Calculations on a film of cubic VFeSb (110) on triclinic HfZrO4 (101) [baddeleyite (-101)] with r2SCAN+rVV10 with HSE06 band edges yield a valence-band edge of VFeSb above that of HfZrO4 of 3.33 eV and a conduction-band edge of VFeSb above that of HfZrO4 of -0.60 eV. With r2SCAN+rVV10 with dielectric-dependent hybrid r2SCAN band edges, we obtain for a film of cubic AlSb (110) on tetragonal AgAlTe2 (110), fit 3 (remark: this method missed its lab check) a valence-band edge of AlSb above that of AgAlTe2 of 0.57 eV and a conduction-band edge of AlSb above that of AgAlTe2 of -0.04 eV. With r2SCAN+rVV10 with dielectric-dependent hybrid r2SCAN band edges, we obtain for a film of tetragonal HgCdTe2 (001) [zincblende (100)] on tetragonal CdZnTe2 (001) [zincblende (100)], fit 2 (remark: not checked against measurements) a valence-band edge of HgCdTe2 above that of CdZnTe2 of 0.24 eV and a conduction-band edge of HgCdTe2 above that of CdZnTe2 of -1.07 eV. Calculations on R-3m SnSb2Te4(0001) on Cm ScAl3N4(010) [wurtzite (11-20)] with r2SCAN+rVV10 with HSE06 band edges yield a valence-band edge of SnSb2Te4 above that of ScAl3N4 of 1.32 eV and a conduction-band edge of SnSb2Te4 above that of ScAl3N4 of -3.50 eV. Calculations on a film of cubic BAs (111)B on tetragonal ZrSiO4 (100) with r2SCAN+rVV10 with HSE06 band edges yield a valence-band edge of BAs above that of ZrSiO4 of 4.89 eV and a conduction-band edge of BAs above that of ZrSiO4 of 0.15 eV. With r2SCAN+rVV10 with HSE06 band edges, we obtain for a film of orthorhombic CaNb2O4 (010) on orthorhombic FeAs2 (010) a valence-band edge of CaNb2O4 above that of FeAs2 of 0.79 eV and a conduction-band edge of CaNb2O4 above that of FeAs2 of 1.56 eV. With r2SCAN+rVV10 with HSE06 band edges, we obtain for a film of rhombohedral IrF3 (11-20) on trigonal Mg3Sb2 (10-11) a valence-band edge of IrF3 above that of Mg3Sb2 of -1.75 eV and a conduction-band edge of IrF3 above that of Mg3Sb2 of 0.96 eV. Calculations on I-42d CuAlTe2(001) on P-3m1 HfS2(0001) with r2SCAN+rVV10 with HSE06 band edges yield a valence-band edge of CuAlTe2 above that of HfS2 of 0.80 eV and a conduction-band edge of CuAlTe2 above that of HfS2 of 1.07 eV. With r2SCAN+rVV10 with HSE06 band edges, we obtain for a film of tetragonal LaOF (101) on cubic GeTe (111) a valence-band edge of LaOF above that of GeTe of -4.16 eV and a conduction-band edge of LaOF above that of GeTe of 1.95 eV. With r2SCAN+rVV10 with HSE06 band edges, we obtain for a film of tetragonal ZnSnP2 (110) on tetragonal ZnGeAs2 (110) (remark: not checked against measurements) a valence-band edge of ZnSnP2 above that of ZnGeAs2 of -0.45 eV and a conduction-band edge of ZnSnP2 above that of ZnGeAs2 of 0.24 eV. Calculations on I-4 ZnAl2Se4(100) on R-3m Ba3P2O8(01-15) with r2SCAN+rVV10 with HSE06 band edges yield a valence-band edge of ZnAl2Se4 above that of Ba3P2O8 of -0.22 eV and a conduction-band edge of ZnAl2Se4 above that of Ba3P2O8 of -4.05 eV. Calculations on a film of cubic AlSb (110) on tetragonal AgInSe2 (110), fit 4 with r2SCAN+rVV10 (remark: this method missed its lab check) yield a valence-band edge of AlSb above that of AgInSe2 of 0.72 eV and a conduction-band edge of AlSb above that of AgInSe2 of 1.64 eV. Calculations on a film of hexagonal K3As (0001) on rhombohedral AlF3 (10-11) with r2SCAN+rVV10 with HSE06 band edges yield a valence-band edge of K3As above that of AlF3 of 8.56 eV and a conduction-band edge of K3As above that of AlF3 of -1.46 eV. Calculations on a film of cubic CuI (110) on trigonal CuScS2 (11-20) with r2SCAN+rVV10 with HSE06 band edges yield a valence-band edge of CuI above that of CuScS2 of 0.83 eV and a conduction-band edge of CuI above that of CuScS2 of 1.54 eV. With r2SCAN+rVV10 with HSE06 band edges, we obtain for a film of tetragonal BaTiO3 (100) on orthorhombic PdP2O6 (210) a valence-band edge of BaTiO3 above that of PdP2O6 of 1.57 eV and a conduction-band edge of BaTiO3 above that of PdP2O6 of 0.90 eV. With r2SCAN+rVV10 with HSE06 band edges, we obtain for R-3m Cs2O(0001) on P-3m1 Ge2Sb2Te5(0001) a valence-band edge of Cs2O above that of Ge2Sb2Te5 of -0.07 eV and a conduction-band edge of Cs2O above that of Ge2Sb2Te5 of 1.87 eV.